First-principles data

With PBEsol on HSE06 geometries, we obtain for a substitutional osmium impurity at the titanium site in tetragonal SrTiO3 [I4/mcm] (q = +3, S = 1/2, approximately C1 symmetry) (remark: some of the distortion may be the host's own) a N↑ − N↓ summed over all O atoms of 0.43 electrons, a N↑ − N↓ summed over all Os atoms of 0.50 electrons, a N↑ − N↓ summed over all Sr atoms of 0.02 electrons and a N↑ − N↓ summed over all Ti atoms of 0.05 electrons.
Calculations on perovskite BaZrO3 with 2 Sc for Zr and 1 O vacancy in 8 formula units (lowest arrangement found, stress-free, space group Amm2, pseudocubic axes a ≤ b ≤ c) with DFT-PBEsol (remark: the same calculation in PBEsol on the r2SCAN+rVV10 structure missed its lab check; its symmetry isn't settled) yield an a-axis high-frequency permittivity ε∞ of 4.85, an optical dielectric constant along the b axis of 4.85 and an ε∞ along c of 4.80.
With HSE06 on r²SCAN geometries, we obtain for an In atom (bonded to 6 O; 3.44 Å from the defect) at an O vacancy (charge +2; the missing O was bonded to 2 In and 2 Zn; nearest metals In at 2.2 Å, Zn at 2.5 Å, Zn at 2.5 Å, Zn at 2.9 Å and Zn at 3.2 Å) in a-InGaZnO (In:Ga:Zn = 5:1:6) (remark: such values missed their lab check, which had only other elements; a learned potential made the glass; includes a lasting rearrangement of the glass) a quadrupole coupling constant C_Q of ¹¹⁵In of 157 MHz.
Calculations on the etch step *InF4 + HCl(g) → *InF4-Cl + H (on 1 F) (HCl splitting its H-Cl bond) on bixbyite In2O3(111) with a fluorinated surface holding 10.1 F per nm² (computational cell spanning 1.78 nm² in the surface plane) with RPBE//r²SCAN+rVV10 (remark: not checked against measurements; a barrierless path may exist; the surface has many forms, and lower ones may exist) yield an Ea (from the adsorbed state) of 0.12 eV and a relative TS energy (separated reactants = 0) of 0.11 eV.
Calculations on S-site-doped 2H-WS2 (P63/mmc) with an atomic ratio Sb/(S + Sb) of 2.08% (7.7×10²⁰ cm⁻³) (layered bulk crystal, periodic neutral dopants, pristine r2SCAN+rVV10 cell, no SOC) with TASK on r²SCAN+rVV10 geometries (remark: the same calculation in HSE06 missed its lab check) yield a rigid-band optical mass of the undoped host at the same hole density of 0.760 m_e and an unscreened plasma frequency ħω_p (rigid-band model of the undoped host, same hole density) of 1.18 eV.
Calculations on zinc blende ZnS with Cd on 8.33% of the cation sites (stress-free, one quasi-random Zn44Cd4S48 cell) with HSE06 on r²SCAN+rVV10 geometries (remark: not checked against measurements) yield a VBM position with the wurtzite VBM as zero, anion-aligned of -0.01 eV and a CBM offset from the wurtzite phase with alignment at the anions of -0.08 eV.
Calculations on InAlP2 (P-4m2) with Si on 6.25% of the P sites (1.4×10²¹ cm⁻³) (ordered alloy, periodic array of neutral dopants, at the undoped r2SCAN lattice, no spin-orbit coupling) with DFT-r2SCAN (remark: not checked against measurements) yield a hole Fermi energy Ev − EF of the undoped host at equal hole density in the rigid-band approximation of 0.297 eV and a density of states at EF with the host bands unperturbed and EF shifted to give the same hole concentration of 9.4e+21 per eV per cm³.
With r²SCAN+rVV10, we obtain for the band of the bend of NH bonded to three Hf (mixed with the twist of NH2 bonded to two Hf; bend of OH bonded to three Hf; the lower in wavenumber of 2 such; 2 modes per cell) at the reacting site after the step N-H* + HfCl4 → N-HfCl3* + HCl on aminated monoclinic HfO2(001) with surface densities of 3.8 bridging NH2/nm² and 3.8 bridging OH/nm² (cell covering 1.1 square nanometres) (remark: not checked against measurements; the product may have lower forms) an infrared intensity I⊥ (per cell, field perpendicular to the surface plane) of 35 km/mol.
Calculations on the band of the rock of CH3 bonded to Si (mixed with the antisymmetric Si-C stretch of CH3 bonded to Si; the 2nd highest in wavenumber of 3 such; 2 modes per cell) at the reacting site before the step O-SiMe3* + GaMe3 → O-GaMe2* + SiMe4 (earlier: SiMe3(NMe2) binds at O-H and loses NMe2 as HNMe2) on hydroxylated (101) face of α-cristobalite SiO2 with 4.9 OH nm⁻² present as single silanols (cell covering 1.6 square nanometres) with r²SCAN+rVV10 (remark: such values missed their lab check in r2SCAN+rVV10) yield a harmonic wave number of the lowest-energy mode in the band of 758 cm^-1 and an upper end of the band's harmonic frequency range of 767 cm^-1.
With harmonic transition-state theory on RPBE//rev-vdW-DF2, we obtain for the reaction Ir(cod)(Cp)* → Ir(Cp)* + cod* on Ir(111) precovered with 7.4 O per nm² (1.61 nm² cell, cod: 1,5-cyclooctadiene) (remark: any barrier to entering the layer is left out; DFT didn't follow the whole path; may be too fast, as any rise to the separated fragments isn't counted) a log10(reaction probability per collision from the gas) at 300 °C, site blocking by the layer ignored of -18.5.
With RPBE//r²SCAN+rVV10, we obtain for the reaction 1/2 O2(g) → O(surface) on initially bare Au(111), after adsorbing 6.9 O per nm² (0.87 nm² cell) (remark: r2SCAN+rVV10 missed its lab check; a rebuilt layer, which a real surface needn't reach) a mean ΔE_rxn from zero up to this coverage of 0.25 eV and an avg. reaction energy, initial coverage 4.6 nm⁻², final coverage as stated of 0.01 eV.
Calculations on Ta–O bond cleavage in TaO(OH)2-OTaO(OH)2 (a cluster model of Ta2O5) by OH⁻ in aqueous solution (etchant 1 mol dm⁻³, 1 additional explicit solvent water, hydrolytic cleavage) with LC-ωPBE-D3(BJ)/SMD//B3LYP-D4 (remark: this method missed its lab check; the metal has fewer neighbors than in many solids, so may react far more easily than its film; the metal may hold too few waters; with so few waters the barrier may be far off; ωB97M-V's barriers on metals are below measured ones; forms with a further bridge, which can be much lower, were left out) yield a Gibbs free energy barrier at 25 °C (largest rise from the reactants or any preceding minimum) of 49.1 kJ/mol and a log₁₀(k_TST/s⁻¹) per bond (25 °C, [etchant] = 1 M) of 4.2.
With PBEsol on r²SCAN geometries, we obtain for cadmium diffusion by exchange with a vacancy in intermetallic AuAl2 [Fm-3m] (substituting for Al, as a complex with a vacant Al site) (remark: not checked against measurements; activation energies built on it missed their lab check) a migration barrier in all three dimensions of 0.97 eV and an energy of the highest solute–vacancy exchange transition state above the lowest-energy solute–vacancy pair of 0.66 eV.
With binary-encounter-Bethe (BEB) theory on G0W0 levels//ωB97X-D3(BJ), we obtain for gaseous MoO2(NEt2) (name: (diethylamido)dioxomolybdenum) (remark: not checked against measurements) a ⟨σ_ion v⟩ for Maxwellian electrons at kT_e = 2 eV of 4.8e-16 m³/s, a ⟨σ_ion v⟩ for Maxwellian electrons at kT_e = 3 eV of 3.9e-15 m³/s, a ⟨σ_ion v⟩ for Maxwellian electrons at kT_e = 5 eV of 2.6e-14 m³/s and a ⟨σ_ion v⟩ for Maxwellian electrons at kT_e = 10 eV of 1.4e-13 m³/s.
Calculations on a complex of substitutional bismuth and a silicon self-interstitial in Si (net charge 0, electron spin 1/2, roughly Cs local symmetry) with r²SCAN on HSE06 geometries yield a N↑ − N↓ summed over all Bi atoms of 0.38 electrons and a N↑ − N↓ summed over all Si atoms of 0.62 electrons.
With RPBE//rev-vdW-DF2, we obtain for atomic O adsorbed on Si-terminated IrSi(011) (axes b < a < c) precovered with 2.5 OH per nm² (1.57 nm² cell) (remark: the same calculation in rev-vdW-DF2 missed its lab check on clean surfaces) a formation energy referenced to gas-phase H2O and H2 of 0.38 eV and a change in adsorbate binding energy from the clean surface (positive = weakened, negative = strengthened) of -0.08 eV.
Calculations on Ca:Hf0.5Zr0.5O2 in the antipolar Pbca phase, 6.25 cation% Ca, with compensating V_O on 3.12% of O sites (εxx = εyy = +2% referred to the polar phase's (001) plane, this phase's own lowest-energy orientation, one SQS realization, Hf15Zr15Ca2O62) with DFT-PBEsol (remark: not checked against measurements) yield a ΔE vs. polar Pca21 film of -30.3 meV per formula unit.
With rev-vdW-DF2, we obtain for gaseous Dy2C20Cl2H20 in the saturated vapor over solid Dy(C5H5)2Cl (chain structure, space group P212121, 4 formula units per primitive cell) (remark: this method missed its lab check on differences between like compounds; melting and decomposition are ignored; this method overstates metal-organics' vapor pressures, on average over tenfold; a very soft mode may overstate the entropy and pressure; this functional's sublimation energies depend on the pseudopotentials) an amount fraction at the temperature at which the equilibrium vapour pressure is 1 Torr of 1.
With DFT-HSE06, we obtain for Rh on Al's site in Ga3AlP4 [P-43m] (an ordered alloy) (remark: a lower state may be missing; a charge may not be stable) an emission FWHM at 300 K for electron capture in charge state +1 of 0.27 eV.
Calculations on a C3≡Si• dangling bond near the SiO2/4H-SiC polar-face interfaces, model 3 (0.6 Å into the 4H-SiC from interface 1, the Si face, (0001), of 4H-SiC against SiO2, total charge -1, reaction: Si-H + H in a bond of the channel → bare Si + H2) with DFT-r2SCAN (remark: one path at one site in one model; the bonds that change differ from those named; only H's modes are counted; the same calculation in HSE06 missed its lab check) yield a ZPE correction to the forward barrier (H) of -0.087 eV, a ZPE correction to the forward barrier (D) of -0.062 eV, a zero-point energy correction to the reverse barrier for hydrogen of 0.046 eV, a ΔZPE‡_rev (D) of 0.033 eV, a ZPE correction to the reaction energy (H) of -0.134 eV and a reaction-energy shift from zero-point motion for ²H of -0.094 eV.
With RPBE//rev-vdW-DF2, we obtain for the reaction Ru(Me-amd)2(CO)2(g) + 17/2 O2(g) → Ru(s) + 6 CO2(g) + 4 HCN(g) + 7 H2O(g) (Me-amd: N,N'-dimethylacetamidinate) (remark: this method missed its lab check, putting depositions too far uphill) an electronic energy of reaction of -30.46 eV, a ΔG at 200 °C with each gas at 1 bar of -35.73 eV, a ΔG at 300 °C with each gas at 1 bar of -36.77 eV and a ΔG at 400 °C with each gas at 1 bar of -37.80 eV.
With rev-vdW-DF2, we obtain for solid Hf(C6H10NO)2(NEt2)2 (C6H10NO has SMILES CN=C(C)C=C(C)[O-]) (hypothetical molecular crystal isostructural with its zirconium counterpart, space group C2/c, 2 formula units per primitive cell) (remark: this method missed its lab check on differences between like compounds; this functional's sublimation energies depend on the pseudopotentials) a solid-to-gas enthalpy change at 298 K of 132.0 kJ/mol.
With DFT-HSE06, we obtain for a substitutional barium impurity at the molybdenum site in 3R-MoS2 a (−/0) thermodynamic transition level above the valence band edge of 0.26 eV, a (−/0) thermodynamic transition level below the conduction band edge of 1.03 eV, a (2−/−) thermodynamic transition level above the valence band edge of 0.91 eV and a (2−/−) thermodynamic transition level below the conduction band edge of 0.39 eV.
Calculations on a surface Ta atom (bonded to H and 10 Ta, and to Si of the adsorbate; 0.1 Å above the adsorbate-free surface's top heavy atom) beside the adsorbed product of the step SiH2Cl* → SiH2* + Cl* (earlier: SiH2Cl2 dissociates at its bond to Cl) on adsorbate-free Ta (110) facet (0.81 nm⁻² coverage) with r²SCAN+rVV10 (remark: the product may have lower forms) yield a tantalum–hydrogen bond length of 1.91 Å, a shortest Ta-Ta bond distance of 2.81 Å, a maximum Ta–Ta bond length of 3.39 Å and a surface–adsorbate Ta–Si bond length of 2.55 Å.
With LAK on r²SCAN geometries, we obtain for an O atom (neighbours Ga at 1.81 Å (which has 3 O), Ga at 1.96 Å (4 O), Zn at 2.11 Å (6 O); 2.78 Å from the defect) at an O vacancy (charge +1; the missing O was bonded to 3 Ga; nearest metals Ga at 1.5 Å, Ga at 1.7 Å, Ga at 3.0 Å, Ga at 3.2 Å and Ga at 3.6 Å) in amorphous Ga-Zn-O with Ga:Zn = 5:1 (remark: a learned potential made the glass; this form is never the stable one in HSE06) a Ns↑ − Ns↓ in the atom's PAW sphere of 0.005 electrons and a l = 1 projected spin population in the atom's PAW augmentation sphere of 0.063 electrons.
With DFT-r2SCAN, we obtain for a complex of a substitutional beryllium impurity at the gallium site and the fluorine interstitial in gallium nitride GaN (charge -1, Cs symmetry, local vibrational mode: the 7th highest of 7, in a phonon gap) a fraction of the mode's kinetic energy on a Ga atom 2.50 Å from the defect's F atom of 0.03 and a vibration angle of the defect's Be atom with respect to the c-axis of 62 °.
Calculations on gaseous C2F4 (name: tetrafluoroethylene) with G0W0@ωB97X-D3(BJ)//ωB97X-D3(BJ) yield a vertical ionization energy from occupied level 7 (counted from the HOMO, degenerate levels as one) of 19.4 eV and a vertical ionization energy from occupied level 8 (counted from the HOMO, degenerate levels as one) of 19.7 eV.
Calculations on the reaction HCOOH* → HCOO* + H* on Mo(321) precovered with 7.2 Cl per nm² (1.11 nm² cell) with rev-vdW-DF2 (remark: this method missed its lab check on clean surfaces' barriers; any barrier to entering the layer is left out) yield a transition-state energy referenced to the vapour-phase reactant of -0.69 eV.
Calculations on an O atom (bonded to 1 In and 3 Zn; 3.08 Å from the defect) at an O vacancy holding one H (charge -1; as H on metal; the missing O was bonded to 3 In and 1 Zn; nearest metals In at 2.2 Å, In at 2.2 Å, Zn at 2.3 Å, In at 2.3 Å and In at 3.1 Å) in amorphous In-Zn-O with In:Zn = 1:2 with DFT-r2SCAN (remark: such values missed their lab check; a learned potential made the glass; it may ionize in a larger cell; metals trap two of the electrons, and in HSE06 such forms are almost never as stable as charge +1) yield a ¹⁷O C_Q of -2.38 MHz and an electric field gradient asymmetry parameter of 0.62.
With r²SCAN with semicore states, we obtain for a Ga atom (bonded to 5 O at 1.91 to 2.00 Å) in amorphous In-Ga-O with In:Ga = 1:5 (quenched, defect-free, sample ID 6) (remark: such values missed their lab check; a learned potential made the glass) a ⁷¹Ga quadrupole coupling constant (C_Q) of 15.4 MHz.
With RPBE, we obtain for a 6-atom Mn cluster on bare ZrN(100) (unreacted with the surface) (remark: the same calculation in r2SCAN+rVV10 missed its lab check; the program warned about an electronic state) an energy change on going from the flat-lying to the heaped or upright form of -1.11 eV.
Calculations on one N2 molecule in a-Sc2O3 (static geometry at the minimum-energy site of one simulation cell, centre 1.29 Å from the closest atom of the guest-free glass, closest contact N···Sc = 2.36 Å) with r²SCAN+rVV10 (remark: a learned potential made the glass; bonds of the glass change; for the intact gas, which may also react with the glass) yield a q_Bader(molecule) of -0.18 e, an intramolecular bond length of 1.118 Å, a maximum host-atom displacement of 2.45 Å, a glass-network distortion energy ΔE_dist of 1.04 eV and a residual deformation energy of the host after guest removal of 0.66 eV.